- (010)-oriented Y6N5F surface (C2/m, no. 12), film 15.5 angstroms in thickness: r2SCAN+SOC mean density of states in a window of roughly ±0.2 eV centred on EF 0.212 states/eV per atom
- AgAuSn (F-43m), (110) surface, 13.6 Å film: mBEEF mean density of states in a window of roughly ±0.2 eV centred on EF 0.442 states/eV per atom
- CrRu3 (P63/mmc), (0001) surface, 6.3 Å film: LDA+SOC mean density of states in a window of roughly ±0.2 eV centred on EF 1.187 states/eV per atom, largest on-site spin moment 0.731 μB, largest magnitude of the atomic orbital moment μL 0.013 μB
- HfZrMoIr (F-43m), (110) surface, 9.2 Å film: DFT (PBEsol) mean density of states in a window of roughly ±0.2 eV centred on EF 1.066 states/eV per atom
- TaIr (I41/amd), (101) surface, 10.6 Å film: hybrid DFT (HSE06) mean density of states in a window of roughly ±0.2 eV centred on EF 0.504 states/eV per atom
- (11-20)-oriented Ti4SiC2S surface (P-6m2, no. 187), film 6.2 angstroms in thickness: hybrid DFT (HSE06) mean density of states in a window of roughly ±0.2 eV centred on EF 0.404 states/eV per atom
- (110)-oriented intermetallic Hf5In3 surface (P4/mmm, no. 123), film 10.9 angstroms in thickness: hybrid DFT (HSE06) mean density of states in a window of roughly ±0.2 eV centred on EF 0.729 states/eV per atom
- Fe3Co2Ni2 (R3m): DFT (PBEsol) mean density of states in a window of roughly ±0.2 eV centred on EF 1.344 states/eV per atom, spin polarization near the Fermi level -42.99 %, largest on-site spin moment 2.401 μB
- Ca3Ni2Sn4 (C2/m): BEEF-vdW mean density of states in a window of roughly ±0.2 eV centred on EF 0.550 states/eV per atom
- (110)-oriented intermetallic Ni5Ga4Al surface (P4/mmm, no. 123), film 6.1 angstroms in thickness: DFT (PBEsol) mean density of states in a window of roughly ±0.2 eV centred on EF 0.600 states/eV per atom
- NiIn6Bi2 (P-62m), (10-10) surface, 20.6 Å film: hybrid DFT (HSE06) (remark: doubtful) mean density of states in a window of roughly ±0.2 eV centred on EF 0.365 states/eV per atom
- hafnium nickel silicide (Hf3Ni2Si4) (C2/m, no. 12): DFT (r2SCAN) mean density of states in a window of roughly ±0.2 eV centred on EF 0.317 states/eV per atom
- Y8Ag2Ga (C2/m), (110) surface, 9.8 Å film: DFT (LDA) mean density of states in a window of roughly ±0.2 eV centred on EF 1.332 states/eV per atom
- zirconium niobium carbide (Zr5NbC6) (C2/m, no. 12), (010) face, film 9.8 angstroms in thickness: DFT (r2SCAN) mean density of states in a window of roughly ±0.2 eV centred on EF 0.307 states/eV per atom
- hafnium niobium iridium oxide (HfNb2IrO8) (Cmmm, no. 65), (010) face, film 10.2 angstroms in thickness: DFT (PBEsol) (remark: doubtful: the run may have ended in a false, metastable or unconverged electronic or spin state) mean density of states in a window of roughly ±0.2 eV centred on EF 0.159 states/eV per atom
- TaNbWSi6 (Fmm2), (110) surface, 8.0 Å film: DFT (r2SCAN) mean density of states in a window of roughly ±0.2 eV centred on EF 0.393 states/eV per atom
- (001)-oriented intermetallic NiPt surface (I4_1/amd, no. 141), film 3.8 angstroms in thickness: DFT (PBEsol) mean density of states in a window of roughly ±0.2 eV centred on EF 1.626 states/eV per atom, spin polarization near the Fermi level -51.78 %, largest on-site spin moment 0.821 μB, magneto-crystalline anisotropy energy per atom (positive values indicate an easy axis) -2.829 meV per atom, E_MCA/A of the film (> 0 for easy axis) -13.34 mJ/m², element-resolved orbital moment for the most magnetic element 0.038 μB
- intermetallic LaCo2Ga5 (Immm, no. 71): DFT (LDA) mean density of states in a window of roughly ±0.2 eV centred on EF 0.525 states/eV per atom
- intermetallic LaIrAl3, slab model of the (100) surface, thickness ~9 Å, In replacing the outermost Al atoms: rMS-RPBEl (remark: doubtful) mean density of states in a window of roughly ±0.2 eV centred on EF 0.688 states/eV per atom
- (100)-oriented intermetallic V2Mo5 surface (C2/m, no. 12), film 9.6 angstroms in thickness: DFT (r2SCAN) mean density of states in a window of roughly ±0.2 eV centred on EF 0.850 states/eV per atom
- Y2ZnAl (Fm-3m), (110) surface, 12.6 Å film: mBEEF mean density of states in a window of roughly ±0.2 eV centred on EF 0.894 states/eV per atom
- (100)-oriented intermetallic TaPd8 surface (I4/mmm, no. 139), film 8.2 angstroms in thickness: hybrid DFT (HSE06) mean density of states in a window of roughly ±0.2 eV centred on EF 0.546 states/eV per atom
- Ta2AlC MAX phase (P63/mmc), (10-10) surface, 13.3 Å film: r2SCAN+SOC mean density of states in a window of roughly ±0.2 eV centred on EF 0.416 states/eV per atom
- indium cobalt nickel antimonide (In2CoNiSb2), slab model of the (11-20) surface, slab thickness ca. 9 Å, Miller indices {110} in the underlying cubic lattice, Cu substitution at the outermost Co positions: hybrid DFT (HSE06) mean density of states in a window of roughly ±0.2 eV centred on EF 0.267 states/eV per atom
- (110)-oriented intermetallic Sr4Mg3Al surface (P4/mmm, no. 123), film 5.7 angstroms in thickness: hybrid DFT (HSE06) mean density of states in a window of roughly ±0.2 eV centred on EF 0.750 states/eV per atom
- (110)-oriented intermetallic HfAuAg surface (P4/mmm, no. 123), film 5.0 angstroms in thickness: DFT (r2SCAN) mean density of states in a window of roughly ±0.2 eV centred on EF 0.517 states/eV per atom
- (010)-oriented intermetallic Ru2AgCu3 surface (Amm2, no. 38), film 6.3 angstroms in thickness: DFT (PBEsol) mean density of states in a window of roughly ±0.2 eV centred on EF 1.163 states/eV per atom
- (110)-oriented intermetallic Hf5CoZn4 surface (P4/mmm, no. 123), film 6.8 angstroms in thickness: hybrid DFT (HSE06) mean density of states in a window of roughly ±0.2 eV centred on EF 0.553 states/eV per atom
- Ti2TaZn6 (P6/mmm): DFT (PBEsol) mean density of states in a window of roughly ±0.2 eV centred on EF 0.735 states/eV per atom, VRH shear modulus G 85.97 GPa, Young's modulus (Voigt–Reuss–Hill average) 212.4 GPa, elastic modulus C11 259.3 GPa, elastic modulus C12 76.69 GPa, elastic modulus C13 80.21 GPa
- ruthenium iron silicide (RuFeSi) (Cmcm, no. 63): rVV10+SOC mean density of states in a window of roughly ±0.2 eV centred on EF 0.911 states/eV per atom, largest on-site spin moment 1.662 μB, largest magnitude of the atomic orbital moment μL 0.044 μB
- (110)-oriented intermetallic Sc2IrCo surface (Fm-3m, no. 225), film 4.4 angstroms in thickness: hybrid DFT (HSE06) mean density of states in a window of roughly ±0.2 eV centred on EF 0.618 states/eV per atom, spin polarization near the Fermi level -5.54 %, largest on-site spin moment 1.849 μB
- intermetallic Ni3Cu7 (C2/m, no. 12): DFT (LDA) mean density of states in a window of roughly ±0.2 eV centred on EF 0.623 states/eV per atom